Calculated properties

Ga3RuZr2 [P63/mmc, #194], (10-10) surface plane, d_slab = 9.0 Å
functional: vdW-DF3-opt2
work function Φ: 3.9 eV

Pd3Te2 [R32], (0001) surface, 10.6 Å film
functional: SG4
work function Φ: 4.9 eV

ordered SrMg0.5Zn0.5 [P4/mmm, #123], (110) surface plane, d_slab = 13.7 Å
functional: GGA-PBEsol
work function Φ: 2.8 eV

ordered Ba2As0.5P0.5 [P4/mmm, #123], (101) surface plane, d_slab = 4.4 Å
functional: WC
remark: doubtful: the pseudopotential, basis or grid may have caused an error
work function Φ: 1.5 eV

AlNi2P [P21/c, #14], (010) surface plane, d_slab = 5.4 Å
functional: HISS
work function Φ: 5.1 eV

Ba2InZn [Fm-3m, #225], (110) surface plane, d_slab = 14.5 Å
functional: r2SCAN+SOC
work function Φ: 2.6 eV

Rh4Sc4Y5 [I4/m, #87], (101) surface plane, d_slab = 3.9 Å
functional: r²SCAN
work function Φ: 2.9 eV

HfN6Sc5 [C2/m, #12], (010) surface plane, d_slab = 9.5 Å
functional: r²SCAN
work function Φ: 2.3 eV

AgGaZn [P3m1, #156], (11-20) surface plane, d_slab = 7.3 Å
functional: LDA
work function Φ: 4.3 eV

BaSr2Cu, (11-20) film, about 9 Å thick (on the ordered crystal's own axes), with Eu for the outermost Ba
functional: GGA-PBEsol
work function Φ: 2.7 eV

Al8FeRh2 [Immm, #71], (001) surface plane, d_slab = 10.7 Å
functional: r²SCAN
remark: not the ground state; doubtful: the k-mesh, or the interpolation on it, may be too coarse
work function Φ: 4.6 eV

CoInTi2 [C2/m, #12], (100) surface plane, d_slab = 12.3 Å
functional: LDA
work function Φ: 3.0 eV

MoTa2 [I4/mmm, #139], (110) surface plane, d_slab = 9.1 Å
functional: r²SCAN
work function Φ: 4.7 eV

Y2PdGa [Fm-3m], (110) surface, 7.4 Å film
functional: GGA-PBEsol
work function Φ: 3.6 eV

CoHfMnNb [F-43m, #216], (110) surface plane, d_slab = 4.3 Å
functional: TASK
work function Φ: 3.7 eV

CoMoNi2, thin (001)-oriented layer, approximately 8 Å in thickness, {0001}-oriented in the parent hexagonal frame, platinum in place of the outermost cobalt
functional: BEEF-vdW
work function Φ: 5.4 eV

Cu3Au-type Cu3Pd, (311) surface plane, d_slab = 4.4 Å
functional: GGA-PBEsol
work function Φ: 4.8 eV

TaPt [P4/mmm], (110) surface, 5.9 Å film
functional: HSE
work function Φ: 4.5 eV

Ge2HfNi [P4/nmm, #129], (100) surface plane, d_slab = 7.6 Å
functional: HSE
work function Φ: 4.2 eV

CuNi3SbSn2 [Cm, #8], (010) surface plane, d_slab = 4.0 Å
functional: HSE
work function Φ: 4.6 eV

Ca3CuPd [P21/m, #11], (010) surface plane, d_slab = 6.3 Å
functional: GAM
work function Φ: 2.6 eV

LuCoH3 [Cmcm], (100) surface, 5.3 Å film
functional: r2SCAN+rVV10
work function Φ: 3.1 eV

AlGaLaZn2 [Imm2, #44], (010) surface plane, d_slab = 10.5 Å
functional: r²SCAN
work function Φ: 3.8 eV

Ga2LaPdZn [I-4m2, #119], (100) surface plane, d_slab = 4.3 Å
functional: HSE
work function Φ: 3.8 eV

Co2N (dicobalt nitride) [Pnnm, #58], (100) surface plane, d_slab = 10.6 Å
functional: GGA-PBEsol
work function Φ: 4.5 eV

RhPt5, (100) film, about 10 Å thick, with Ir for the outermost Pt
functional: GGA-PBEsol
work function Φ: 5.7 eV

FeMn2 [C2/m, #12], (100) surface plane, d_slab = 17.3 Å
functional: r²SCAN
work function Φ: 4.5 eV

AuCu8Ni2, thin (001)-oriented layer, about 11 Å thick, orientation given in the ordered crystal's axes, with platinum in place of the outermost copper
functional: GGA-PBEsol
work function Φ: 5.0 eV

Co5Te6 [R-3, #148], (10-11) surface plane, d_slab = 10.8 Å
functional: HSE
work function Φ: 4.8 eV

Ag2In3 [P4/mbm, #127], (100) surface plane, d_slab = 7.5 Å
functional: mBEEF
work function Φ: 4.3 eV

La2MgY [C2/m, #12], (100) surface plane, d_slab = 7.8 Å
functional: HSE
work function Φ: 3.0 eV

Rh5W [P-62m, #189], (10-10) surface plane, d_slab = 16.3 Å
functional: rMS-RPBEl
work function Φ: 4.2 eV